Simulation summary

Calculations on chlorine on the Al sublattice at the Σ3 (111)[1-10] symmetric tilt grain boundary in RuAl with the CsCl structure (solute coverage of 1.62 nm⁻²) with RPBE (remark: not checked against measurements) yield a segregation energy at the most favourable site relative to the corresponding bulk RuAl site, negative if bound of -1.00 eV.